bare Cu(110), ordered monolayer of the carboxylic acid C11H5F17O2 (R-COOH → RCOO* + ½ H2, R = 1H,1H,2H,2H-perfluorodecyl); rev-vdW-DF2 (remark: this kind of calculation missed its lab check); energetically most favorable coverage on a per-molecule basis (out of 2.79, 3.19 and 3.72) 2.79 molecules/nm²
initially bare rutile SnO2(110), after adsorbing 3.1 HBr per nm², removal of one surface atom as SnBr4(g), 1.29 nm² cell; rev-vdW-DF2//r2SCAN+rVV10 (remark: not checked against measurements; an upper bound; sensitive to the slab's thickness); E$_{removal}$ (easiest site found, any ligands from the surface) 6.42 eV
a-In–Ga–Zn–O with cation ratio In:Ga:Zn = 3:1:1, O atom (bonded to 3 In and 1 Zn; 2.95 Å from the defect) at an O vacancy (charge +2; the missing O was bonded to 2 In and 1 Ga; nearest metals Ga at 1.7 Å, In at 2.1 Å, In at 2.3 Å, In at 3.2 Å and Ga at 3.3 Å); HSE06 on r2SCAN geometries (remark: such values missed their lab check; a learned potential made the glass); C_Q (e²qQ/h) of ¹⁷O 1.14 MHz
bare (110)-oriented molybdenum surface, F atom (bonded to C) of intact adsorbed CF3, coverage = 0.89/nm2; r2SCAN on r2SCAN+rVV10 geometries; ground-state q$_{Bader}$(F) -0.68 e; F Bader charge (core-hole state, incl. hole charge) 0.02 e; Bader electrons gained by the adsorbate upon core-hole creation (overestimates the charge transfer) 0.46
the reaction SiH3Cl* → SiH2Cl* + H* on Ni/Si-terminated NiSi(111) precovered with 1.9 (EtCp) per nm², 1.54 nm² cell; rev-vdW-DF2 (remark: this method missed its lab check on clean surfaces' barriers; no saddle, as the path falls straight to the products); E$_{max}$(proposed path) − E(separately adsorbed products) 1.27 eV; apparent activation energy along the proposed path, relative to the reactant in the gas phase -0.39 eV
N on Si's site near the interface of pseudomorphic Si0.75Ge0.25 on Si(001), 2.4 Å deep in Si$_{0.75}$Ge$_{0.25}$, measured from interface 1, 4-fold coordinated by Si; HSE (remark: one site in one model; this method missed its lab check); E(+1/0) − E$_{V}$, with E$_{V}$ of Si$_{0.75}$Ge$_{0.25}$ 0.16 eV; trap level (+1/0) below E$_{C}$ of Si$_{0.75}$Ge$_{0.25}$ 0.75 eV; ε(+1/0) − E$_{VBM}$, Si 0.42 eV; (+1/0) charge transition level below the CBM of Si 0.70 eV; E(0/-1) − E$_{V}$, with E$_{V}$ of Si$_{0.75}$Ge$_{0.25}$ 0.60 eV; trap level (0/-1) below E$_{C}$ of Si$_{0.75}$Ge$_{0.25}$ 0.32 eV
ZrO$_{2}$($\bar{1}$11) (monoclinic, hydroxylated, bridging OH at 4.5 nm⁻²), Hf atom (in C4H13HfN2O; bonded to 2 N and O, and to 2 O of the surface) of the adsorbed product of the step O-Hf(NMe2)3* + H2O → O-Hf(NMe2)2(OH)* + HNMe2 (earlier: Hf(NMe2)4 binds at O-H and loses NMe2 as HNMe2), coverage = 0.75/nm2; r2SCAN ΔSCF on r2SCAN+rVV10 geometries (remark: not checked against measurements; the product may have lower forms; less sure for a transition metal in a compound); shift of the Hf 4f7/2 core-electron binding energy (CEBE) from that of Hf bonded to 4 N in an isolated Hf(NMe2)4 molecule 0.16 eV; initial-state Hf 4f7/2 CLS referenced to Hf bonded to 4 N in Hf(NMe2)4 vapor 0.94 eV; ΔBE_FS of Hf 4f7/2 relative to Hf bonded to 4 N in gaseous Hf(NMe2)4 -0.78 eV
tetragonal ZrSiO$_{4}$ (I4$_{1}$/amd), La$_{Zr}$ center, charge +1, spin 1, about C1 symmetry, nucleus: O with 1 Si at 1.66 Å and 2 Zr at 2.23 to 2.29 Å, 5.67 Å from the atom with the most spin; HSE (remark: the defect's images may have set the spin's place); oxygen-17 hyperfine interaction tensor eigenvalue closest to zero 5.77 MHz; ¹⁷O HFC principal value A$_{ii}$ (second largest in magnitude) 6.42 MHz; oxygen-17 hyperfine interaction tensor eigenvalue farthest from zero -80.0 MHz; core-polarization contribution to the ¹⁷O isotropic hyperfine coupling constant 24.3 MHz